According to PET-MAD-S 1.6 (machine-learned potential), Ti2BiSb in P21, No. 4 has a volume per atom of 20.8 A^3/atom.
According to LDA, the (100) face of Mg2Zn3S5 in Imm2, No. 44 (d_slab = 7.7 Å) (remark: doubtful: it includes the strain energy of another functional's geometry) has a specific surface energy of 0.67 J m-2.